Compound; Symmetry; Theory; E_form [eV/atom]
Ni2Mo3Nb3; P4mm; r2SCAN meta-GGA; 0.06